Computed values

Within r2SCAN+rVV10, manganese-site iron (Fe_Mn) in cubic perovskite caesium manganese chloride (1 out of 8) is found to have a net μ_spin per cell of 1 μB and a maximum site-projected spin moment of 4.509 μB.
Tin-site silver (Ag_Sn) in rutile tin(IV) oxide in P42/mnm (1 out of 8) was studied in DFT-PBEsol (remark: doubtful), where its net μ_spin per cell equals 0.500 μB and its maximum site-projected spin moment equals 0.170 μB.
A neutral Pb-on-S antisite (site 1 of 3) in Pb8S7Se in Cmmm (32-atom cell) was studied in DFT-r2SCAN (remark: doubtful: the moment doesn't fit the electron count, so bands are partly filled on this k-mesh), where its net μ_spin per cell equals 0.666 μB and its maximum site-projected spin moment equals 0.114 μB.
Within MS2, silicon-site gallium (Ga_Si) in andalusite (Al2SiO5) (1 out of 4) is found to have a net μ_spin per cell of 1 μB and a maximum site-projected spin moment of 0.513 μB.
Within B1WC, lanthanum-site zirconium (Zr_La) in BaLa2MnS5 in I4/mcm (1 out of 8) (remark: not the ground state) is found to have a net μ_spin per cell of 19 μB and a maximum site-projected spin moment of 4.127 μB.
Within vdW-DF-cx, a neutral vacancy on the antimony sublattice (V_Sb) (site 5 of 6) in InGaAl4Sb6 in P1 (24-atom supercell) (remark: doubtful) is found to have a net μ_spin per cell of 0.004 μB and a maximum site-projected spin moment of 0.000 μB.
Copper-site nickel (Ni_Cu) (site 1 of 2) in BeCu2SnTe4 in I-4 (1 out of 8) was studied in DFT-PBEsol (remark: doubtful), where its net μ_spin per cell equals 0.185 μB and its maximum site-projected spin moment equals 0.112 μB.
Within HISS, a neutral vacancy on the cobalt sublattice (V_Co) (next to 8 Co and 4 Pd) in Co3Pd in P4/mmm (32-atom supercell) (remark: doubtful: the cells may be in different spin or electronic states, so their differences needn't come from the stated change) is found to have a net μ_spin per cell of 48.27 μB and a maximum site-projected spin moment of 2.317 μB.
Within vdW-DF, Nb substituting for Si in La2SiO5 in P21/c (1 in 4) is found to have a net μ_spin per cell of 1 μB and a maximum site-projected spin moment of 0.620 μB.
Within r2SCAN+D3(BJ)-ATM, oxygen-site phosphorus (P_O) (site 2 of 3) in Ba2WO3F4 in Cc (1 out of 12) is found to have a net μ_spin per cell of 1 μB and a maximum site-projected spin moment of 0.439 μB.
Within DFT-r2SCAN, a neutral vacancy on the oxygen sublattice (V_O) (site 1 of 3) in KGaCr2O8 in C2/m (36-atom supercell) is found to have a net μ_spin per cell of 2 μB.
A neutral copper interstitial defect (Cu_i) in CaMgF4 in C2/c (24-atom supercell) was studied in DFT-r2SCAN, where its net μ_spin per cell equals 1 μB and its maximum site-projected spin moment equals 0.146 μB.
Copper-site zinc (Zn_Cu) in MgCu2F8 in I422 (1 out of 8) was studied in DFT-r2SCAN, where its net μ_spin per cell equals 1 μB and its maximum site-projected spin moment equals 0.275 μB.
A neutral nitrogen interstitial defect (N_i) in Fe4CoPd2Ni in P4/mmm (32-atom supercell) was studied in DFT-HSE06, where its net μ_spin per cell equals 63.77 μB and its maximum site-projected spin moment equals 3.399 μB.
Neutral antisite tellurium on the chlorine sublattice (Te_Cl) in SbTeCl in P3m1 (27-atom supercell) was studied in LDA+SOC (remark: doubtful: the smearing may have much effect on the result), where its net μ_spin per cell equals 0.016 μB and its maximum site-projected spin moment equals 0.001 μB.
The neutral strontium self-interstitial (Sr_i) in SrRhCoO6 in P312 (27-atom supercell) was studied in DFT-HSE06, where its net μ_spin per cell equals 4 μB and its maximum site-projected spin moment equals 0.443 μB.
Lithium-site lead (Pb_Li) (next to 1 As, 3 Li and 2 Sb) in Cs2Li4AsSb in Pmm2 (1 out of 16) was studied in RS-DDH (remark: doubtful), where its net μ_spin per cell equals 1 μB.
Cobalt-site nickel (Ni_Co) in Ba2CoSi2O7 in P-421m (1 out of 4) was studied in r2SCAN+rVV10, where its net μ_spin per cell equals 11 μB and its maximum site-projected spin moment equals 2.573 μB.
Cu substituting for Ni in CaNiN in P42/mmc (1 in 8) was studied in DFT-HSE06 (remark: doubtful), where its net μ_spin per cell equals 7 μB.
Within DFT-r2SCAN, boron-site germanium (Ge_B) in BaBF5 in Pmn21 (1 out of 4) is found to have a net μ_spin per cell of 1 μB and a maximum site-projected spin moment of 0.196 μB.
Nitrogen-site sulfur (S_N) (site 3 of 3) in Mg2LaNbN4 in Pmn21 (1 out of 16) was studied in DFT-PBEsol, where its net μ_spin per cell equals 0.933 μB and its maximum site-projected spin moment equals 0.173 μB.
Neutral antisite magnesium on the niobium sublattice (Mg_Nb) (site 2 of 2) in MgZrNb2O8 in C2 (24-atom supercell) was studied in DFT-PBEsol, where its net μ_spin per cell equals 3 μB and its maximum site-projected spin moment equals 0.573 μB.
Within DFT-r2SCAN, neutral antisite rhodium on the ytterbium sublattice (Rh_Yb) in cubic Laves phase YbRh2 (24-atom supercell) (remark: doubtful; 4f moments left out) is found to have a net μ_spin per cell of 2.762 μB.
Within DFT (LDA), Zn substituting for Sn in 4H-SnS2 in P63mc (1 in 8) is found to have a net μ_spin per cell of 0.001 μB and a maximum site-projected spin moment of 0.000 μB.